DFT results

| compound | case | theory | remark | result |
|---|---|---|---|---|
| amorphous HfO2 with 6.7 OH/nm² | reaction O-H* + Hf(MeCp)2Me(OMe) → O-Hf(MeCp)2Me* + MeOH (Hf(MeCp)2Me(OMe) = methoxo(methyl)bis(methylcyclopentadienyl)hafnium) at a full inhibitor layer of trimethoxy(propyl)silane (bound by Si(nPr)(OMe)3 + H* → SiC5H13O2* + CH4O; 2.5 per nm²), less one molecule per cell,, cell footprint 1.19 nm² | optB88-vdW//r2SCAN+rVV10 | not checked against measurements; one patch of a glass that a learned potential made; the separated products may be too high | overall energy change of reaction from isolated reactants to isolated products 0.74 eV |
| the reaction TaCl4* → TaCl3* + Cl* on Al-terminated Al3Ta(110) | - | RPBE//rev-vdW-DF2 | this method puts whole depositions too far uphill; the program warned about an electronic state | surface reaction energy ΔE, each adsorbate in its own cell -0.04 eV |
| reaction iPr-amd* → CH3CH(CH2)NC(CH3)NCH(CH3)CH3* + H* on Al-terminated θ-CuAl2(001) | iPr-amd: N,N'-diisopropylacetamidinate | rev-vdW-DF2 | not checked against measurements | surface reaction energy ΔE, each adsorbate in its own cell 0.22 eV |
| hydroxylated β-Ga2O3(010), with 5.8 terminal OH and 5.8 bridging OH per nm² | reaction O-GaMe2* + O → O-GaMe(CH2)* + OH (hydrogen abstraction by a radical; following O-H* + GaMe3 → O-GaMe2* + CH4; the grafted Ga is bonded to one O and one OH of the surface), 1.37 nm² cell | HSE06-D3(BJ)//r2SCAN+rVV10 | not checked against measurements; its electronic state is in doubt | E(adsorbed products) − E(separated reactants), before desorption -0.69 eV; energy cost of desorbing the gaseous product from the surface 0.48 eV |
| surface reaction SiClOC(CH3)(CHC(CH3)(O))(ads) → acac(ads) + SiCl(ads) on CoSi2(111) with Si termination | acac: acetylacetonate | r2SCAN+rVV10//rev-vdW-DF2 | not checked against measurements | surface reaction energy ΔE, each adsorbate in its own cell 0.39 eV |
| reaction Ni(iPr-amd)2* → Ni(CH3CH(CH3)NC(CH2)NCH(CH3)CH3)(iPr-amd)* + H* on Si-terminated NiSi2(111) | iPr-amd: N,N'-diisopropylacetamidinate | rev-vdW-DF2 | this method puts whole depositions too far uphill | surface reaction energy ΔE, each adsorbate in its own cell -0.52 eV |
| amorphous SiO2 with 4.1 OH/nm² | reaction [C2H5O]* + MoOCl4 → Cl* + [C2H5O]MoOCl3 at a full inhibitor layer of ethanol (bound by EtOH + OH* → C2H5O* + H2O; 3.4 per nm²), cell footprint 1.45 nm² | r2SCAN+rVV10 | not checked against measurements; one patch of a glass that a learned potential made; the slab has a lower form | reaction energy from the separated reactants to the adsorbed products -0.45 eV; overall energy change of reaction from isolated reactants to isolated products 0.06 eV |
| TiN(100) (clean surface) | reaction [CH3O]* + Hf(NMe2)4 → NMe2* + [CH3O]Hf(NMe2)3 (Hf(NMe2)4 = tetrakis(dimethylamido)hafnium) at a full inhibitor layer of trimethoxy(propyl)silane (bound by Si(nPr)(OMe)3 → SiC5H13O2* + CH3O*; 1.7 per nm²), cell footprint 1.78 nm² | rev-vdW-DF2//r2SCAN+rVV10 | not checked against measurements; other bonds change too | reaction energy from the separated reactants to the adsorbed products -0.26 eV |